compound	space group	method	result
Sn5ZrZnO13	C2/m	the study of doping limits (r2SCAN, against HSE06's band edges)	E_pin(p-type) − E_VBM 1.75 eV; n-type Fermi-level pinning position below the conduction band edge -0.21 eV
Sn4Pt3PdS4	Pca21	HSE06	computed VBM–CBM gap 0.8 eV
Sr8CuSn7O24	P-1	r2SCANh	E_form -2.3 eV per atom
BaSc3Os2Ge	P4/nmm	r2SCAN	bulk modulus K 64 GPa
Zn6As3Br2Cl	Pbam	HSE06	computed VBM–CBM gap 2.5 eV
Al7Ga6MoSb6As7O	P1	r2SCAN+rVV10	volume per atom 25 Å³/atom
Hf7PdGe16O48	P2	HSE06	computed Eg^SOC 3.26 eV
LaZn3N3	P63/mmc	r2SCAN	E_form -0.5 eV per atom
CaLi2SiS4	I-42m	HSE06	volume per atom 19 Å³/atom
Cd3Cu2Ge2S8(1 0 2) slab	P-4	r2SCAN	surface energy σ 0.4 J/m²
ScO2H	I4/m	r2SCAN	total magnetic moment per atom 0.0 μB per atom
Ba16Sr7PtU8O48	I4/mmm	HSE06	total magnetic moment per atom 0.0 μB per atom